At the RPBE level, a single Fe adatom at an A step (with a square microfacet) of Ag(111) (remark: the same calculation in r2SCAN+rVV10 missed its lab check on metal adatoms) shows an E_ads(step foot) relative to the gas-phase atom (negative = exothermic) of -2.340 eV.
At the r²SCAN+rVV10 level, a single Mn adatom at an A step (with a square microfacet) of Re(0001) (remark: this method missed its lab check on metal adatoms; functionals disagree on its spin) shows an E_ads(step foot) relative to the gas-phase atom (negative = exothermic) of -4.172 eV.
According to r²SCAN+rVV10, a single Sb adatom at an A step (with a square microfacet) of Zn(0001) (remark: not checked against measurements) has an E_ads(step foot) relative to the gas-phase atom (negative = exothermic) of -3.434 eV.
At the RPBE level, a single Cu adatom at an A step (with a square microfacet) of Os(0001) (remark: the same calculation in r2SCAN+rVV10 missed its lab check on metal adatoms) shows an E_ads(step foot) relative to the gas-phase atom (negative = exothermic) of -3.628 eV.
According to DFT (PBEsol), a single Ni adatom at an A step (with a square microfacet) of Au(111) (remark: the same calculation in r2SCAN+rVV10 missed its lab check on metal adatoms) has an E_ads(step foot) relative to the gas-phase atom (negative = exothermic) of -4.407 eV.
According to r²SCAN+rVV10, a single Mg adatom at an A step (with a square microfacet) of Ni(111) (remark: this method missed its lab check on metal adatoms) has an E_ads(step foot) relative to the gas-phase atom (negative = exothermic) of -3.067 eV.